Computed values

| crystal | space group | functional | remark | result | expt. |
|---|---|---|---|---|---|
| Sn2ZnCrO6 | #146 | PBEsol | - | calculated density 6.529 g/cm^3; average nearest-neighbor distance 2.037 Å; lattice parameter a 5.335 Å; lattice parameter c 13.95 Å; average distance from the Cr site to its 6 nearest neighbors 2.027 Å | - |
| Ge7S3Se4 | #160 | PBEsol | - | calculated density 5.255 g/cm^3; average nearest-neighbor distance 2.618 Å; lattice parameter a 3.852 Å; lattice parameter c 67.90 Å; average distance from the Ge site to its 6 nearest neighbors 2.757 Å | - |
| La2Co2PbSi | P4mm | r²SCAN | - | calculated density 7.561 g/cm^3; average nearest-neighbor distance 2.699 Å; lattice parameter a 4.487 Å; lattice parameter c 6.881 Å; average distance from the Pb site to its 4 nearest neighbors 2.739 Å | - |
| AgCuZnSiTe2Se2 | P1 | HSE06 | - | calculated density 5.484 g/cm^3; average nearest-neighbor distance 2.450 Å; lattice parameter a 5.916 Å; b 5.931 Å; lattice parameter c 7.121 Å; average bond length from Se to its 4 closest atoms 2.484 Å | - |
| InPd6Ta | #123 | r²SCAN | - | calculated density 12.46 g/cm^3; average nearest-neighbor distance 2.753 Å; lattice parameter a 3.960 Å; lattice parameter c 7.940 Å; average distance from the Ta site to its 12 nearest neighbors 2.758 Å | - |
| mercury monoxide (HgO) | #160 | r²SCAN | - | calculated density 10.37 g/cm^3; average nearest-neighbor distance 2.221 Å; lattice parameter a 3.792 Å; average distance from the Hg site to its 4 nearest neighbors 2.269 Å | HgO (montroydite, orthorhombic, Pnma): density = 11.1 g/cm³ (277 K) |
| BiGaS2 | #13 | PBEsol | - | calculated density 6.419 g/cm^3; average nearest-neighbor distance 2.513 Å; lattice parameter a 8.423 Å; b 3.537 Å; lattice parameter c 6.125 Å; lattice angle β of the conventional cell 103.6 deg | - |
| Al3NiTi2 | #166 | r²SCAN | - | calculated density 4.430 g/cm^3; average nearest-neighbor distance 2.588 Å; lattice parameter a 5.097 Å; lattice parameter c 11.77 Å; average distance from the Ti site to its 16 nearest neighbors 2.964 Å | - |
| RuLa2NaO6 | #12 | HSE06 | not the ground state | calculated density 6.250 g/cm^3; average nearest-neighbor distance 2.050 Å; lattice parameter a 9.840 Å; b 5.626 Å; lattice parameter c 5.733 Å; lattice angle β of the conventional cell 123.5 deg | - |
| Hf5Sc | #189 | r²SCAN | - | calculated density 11.51 g/cm^3; average nearest-neighbor distance 3.124 Å; lattice parameter a 5.567 Å; lattice parameter c 5.038 Å; average distance from the Hf site to its 12 nearest neighbors 3.170 Å | - |
| Cd3MgSe4 | #156 | r²SCAN | - | calculated density 4.981 g/cm^3; average nearest-neighbor distance 2.626 Å; lattice parameter a 4.311 Å; lattice parameter c 14.03 Å; average distance from the Se site to its 4 nearest neighbors 2.637 Å | - |
| PtB | P63/mmc | r²SCAN | - | calculated density 15.54 g/cm^3; average nearest-neighbor distance 2.088 Å; lattice parameter a 3.714 Å; lattice parameter c 3.683 Å; average distance from the Pt site to its 6 nearest neighbors 2.333 Å | density = 17.253 g/cm³ (X-ray), a = 3.358, c = 4.058 Å (anti-NiAs type, 298 K) |